{"formula": "metal-insulator-metal stack of amorphous HfO2 and amorphous SiO2 with TiN(001) electrodes (oxygen excess of 1.7 nm⁻²)", "case": "model's 13 Hf atoms bonded to six O in the amorphous HfO2 in a stack", "xc": "PBEsol on r2SCAN geometries", "remark": "atoms' shifts narrowly missed their lab check; one small model of the interface; the shift's zero is unsure by a few tenths of an eV; the frozen core made Hf's shifts 21% too large in test molecules", "mean initial-state Hf 4f binding-energy shift (relative to the mean line 3 to 5.5 Å from the metal in the amorphous HfO2) [eV]": 0.18, "lowest initial-state Hf 4f binding-energy shift (relative to the mean line 3 to 5.5 Å from the metal in the amorphous HfO2) [eV]": -0.30, "highest initial-state Hf 4f binding-energy shift (relative to the mean line 3 to 5.5 Å from the metal in the amorphous HfO2) [eV]": 0.75}
{"formula": "Pt(111)/a-HfO2/Pt(111)", "case": "model's 3 Hf atoms bonded to six O and one Pt in the amorphous HfO2 in a stack", "xc": "PBEsol on r2SCAN geometries", "remark": "atoms' shifts narrowly missed their lab check; one small model of the interface; the stack has a lower, rebuilt form; the shift's zero is unsure by a few tenths of an eV; the frozen core made Hf's shifts 21% too large in test molecules", "mean initial-state Hf 4f binding-energy shift (relative to the mean line 3 to 5.5 Å from the metal in the amorphous HfO2) [eV]": 0.17, "lowest initial-state Hf 4f binding-energy shift (relative to the mean line 3 to 5.5 Å from the metal in the amorphous HfO2) [eV]": -0.08, "highest initial-state Hf 4f binding-energy shift (relative to the mean line 3 to 5.5 Å from the metal in the amorphous HfO2) [eV]": 0.35}
{"formula": "m-HfO2(010) with TiN(001) top and bottom electrodes and 3.7 additional O atoms per nm²", "case": "model's 2 Hf atoms bonded to eight O in the monoclinic HfO2(010) in a stack", "xc": "PBEsol on r2SCAN geometries", "remark": "atoms' shifts narrowly missed their lab check; one small model of the interface; the shift's zero is unsure by a few tenths of an eV; the frozen core made Hf's shifts 21% too large in test molecules", "mean initial-state Hf 4f binding-energy shift (relative to the mean line 3 to 5.5 Å from the metal in the monoclinic HfO2(010)) [eV]": 0.43, "lowest initial-state Hf 4f binding-energy shift (relative to the mean line 3 to 5.5 Å from the metal in the monoclinic HfO2(010)) [eV]": 0.43, "highest initial-state Hf 4f binding-energy shift (relative to the mean line 3 to 5.5 Å from the metal in the monoclinic HfO2(010)) [eV]": 0.43}
{"formula": "amorphous HfO2 between W(110) electrodes with 6.2 more O per nm²", "case": "model's 2 Hf atoms bonded to six O and one W in the amorphous HfO2 in a stack", "xc": "PBEsol on r2SCAN geometries", "remark": "atoms' shifts narrowly missed their lab check; one small model of the interface; the stack has a lower, rebuilt form; the shift's zero is unsure by a few tenths of an eV; the frozen core made Hf's shifts 21% too large in test molecules", "mean initial-state Hf 4f binding-energy shift (relative to the mean line 3 to 5.5 Å from the metal in the amorphous HfO2) [eV]": 0.03, "lowest initial-state Hf 4f binding-energy shift (relative to the mean line 3 to 5.5 Å from the metal in the amorphous HfO2) [eV]": -0.17, "highest initial-state Hf 4f binding-energy shift (relative to the mean line 3 to 5.5 Å from the metal in the amorphous HfO2) [eV]": 0.22}
{"formula": "HfO2 on SiO2 (both amorphous, model 2)", "case": "model's 3 Hf atoms bonded to five O in the amorphous HfO2 in a stack", "xc": "PBEsol on HSE06 geometries", "remark": "atoms' shifts narrowly missed their lab check; one small model of the interface; the frozen core made Hf's shifts 21% too large in test molecules", "mean initial-state Hf 4f binding-energy shift (relative to the mean line inside the amorphous HfO2) [eV]": -0.23, "lowest initial-state Hf 4f binding-energy shift (relative to the mean line inside the amorphous HfO2) [eV]": -0.48, "highest initial-state Hf 4f binding-energy shift (relative to the mean line inside the amorphous HfO2) [eV]": -0.04}
{"formula": "non-crystalline HfO2 layer over a non-crystalline InGaZn4O7 underlayer", "case": "model's 4 Hf atoms bonded to eight O in the amorphous HfO2 in a stack", "xc": "PBEsol on HSE06 geometries", "remark": "atoms' shifts narrowly missed their lab check; one small model of the interface; the frozen core made Hf's shifts 21% too large in test molecules", "mean initial-state Hf 4f binding-energy shift (relative to the mean line inside the amorphous HfO2) [eV]": 0.01, "lowest initial-state Hf 4f binding-energy shift (relative to the mean line inside the amorphous HfO2) [eV]": -0.25, "highest initial-state Hf 4f binding-energy shift (relative to the mean line inside the amorphous HfO2) [eV]": 0.35}
{"formula": "non-crystalline HfO2 layer over a non-crystalline Al2O3 underlayer", "case": "model's 14 Hf atoms bonded to six O in the amorphous HfO2 in a stack", "xc": "PBEsol on HSE06 geometries", "remark": "atoms' shifts narrowly missed their lab check; one small model of the interface; the frozen core made Hf's shifts 21% too large in test molecules", "mean initial-state Hf 4f binding-energy shift (relative to the mean line inside the amorphous HfO2) [eV]": -0.04, "lowest initial-state Hf 4f binding-energy shift (relative to the mean line inside the amorphous HfO2) [eV]": -0.37, "highest initial-state Hf 4f binding-energy shift (relative to the mean line inside the amorphous HfO2) [eV]": 0.20}
{"formula": "HfO2 on InAs(001) with In termination", "case": "model's 2 Hf atoms bonded to five O in the amorphous HfO2 in a stack", "xc": "PBEsol on HSE06 geometries", "remark": "atoms' shifts narrowly missed their lab check; one small model of the interface; the frozen core made Hf's shifts 21% too large in test molecules", "mean initial-state Hf 4f binding-energy shift (relative to the mean line inside the amorphous HfO2) [eV]": -0.32, "lowest initial-state Hf 4f binding-energy shift (relative to the mean line inside the amorphous HfO2) [eV]": -0.43, "highest initial-state Hf 4f binding-energy shift (relative to the mean line inside the amorphous HfO2) [eV]": -0.20}
{"formula": "non-crystalline HfO2 layer over a non-crystalline In2O3 underlayer", "case": "model's 3 Hf atoms bonded to eight O in the amorphous HfO2 in a stack", "xc": "PBEsol on HSE06 geometries", "remark": "atoms' shifts narrowly missed their lab check; one small model of the interface; the frozen core made Hf's shifts 21% too large in test molecules", "mean initial-state Hf 4f binding-energy shift (relative to the mean line inside the amorphous HfO2) [eV]": -0.04, "lowest initial-state Hf 4f binding-energy shift (relative to the mean line inside the amorphous HfO2) [eV]": -0.36, "highest initial-state Hf 4f binding-energy shift (relative to the mean line inside the amorphous HfO2) [eV]": 0.18}
{"formula": "monoclinic HfO2(010) between Mo(110) electrodes", "case": "model's 43 Hf atoms bonded to seven O in the monoclinic HfO2(010) in a stack", "xc": "PBEsol on r2SCAN geometries", "remark": "atoms' shifts narrowly missed their lab check; one small model of the interface; the shift's zero is unsure by a few tenths of an eV; the frozen core made Hf's shifts 21% too large in test molecules", "mean initial-state Hf 4f binding-energy shift (relative to the mean line 3 to 5.5 Å from the metal in the monoclinic HfO2(010)) [eV]": -0.04, "lowest initial-state Hf 4f binding-energy shift (relative to the mean line 3 to 5.5 Å from the metal in the monoclinic HfO2(010)) [eV]": -0.29, "highest initial-state Hf 4f binding-energy shift (relative to the mean line 3 to 5.5 Å from the metal in the monoclinic HfO2(010)) [eV]": 0.20}